Crystal & Space group & Case & Theory & Computed bandgap [eV] \\
\hline
VHf2N3 & P21/m, #11 & ferromagnetically ordered & HSEsol & 0.00 \\